Calculated properties

compound & symmetry & case & theory & remark & result \\
\hline
M-YTaO4 & C2/c & Ti substituting for Y, 25% Ti & GGA-PBE & - & lattice constant a 6.939 Å; lattice constant b 10.93 Å; lattice constant c 5.045 Å; mean distance from the doped site to its 8 nearest neighbours 2.271 Å; change in volume per atom -3.587 % \\
tetragonal gold bromide AuBr & P4$_{2}$/ncm & - & r2SCAN+D3(BJ) & - & calculated band gap 1.87 eV \\
monoclinic Sn$_{4}$SSe$_{7}$ & Pm & - & PET-OMAD-S+D3(BJ) (machine-learned potential) & - & lowest optical phonon at the zone centre (negative if imaginary) 40.63 cm⁻¹ \\
Al3NP2 & C222 & O substituting for N, 1 in 4 & GGA-PBEsol & - & lattice constant a 5.137 Å; lattice constant b 15.23 Å; lattice constant c 5.065 Å; mean distance from the doped site to its 4 nearest neighbours 2.056 Å; change in volume per atom 0.459 % \\
trigonal Al$_{2}$PAs & P3m1 & neutral phosphorus vacancy (V$_\text{P}$), 36-atom supercell & HSE & - & net spin moment of the cell 1 μB; largest spin moment on one atom 0.058 μB \\
hexagonal tantalum vanadium nitride TaVN$_{2}$ (11-20) surface & P-6m2 & 4.3-Å-thick slab & GGA-PBEsol & - & mean distance to the nearest neighbour 1.993 Å; distance between the film's outermost nuclei 2.802 Å; shortest distance between two atoms 1.920 Å \\
Co3NiB2 & Fmm2 & - & PET-OMat-S (machine-learned potential) & - & volume 8.7 Å³/atom \\
rhombohedral titanium iron iodide TiFeI$_{6}$ & R3 & - & r2SCAN+rVV10 & doubtful & largest spin moment on one atom 3.714 μB \\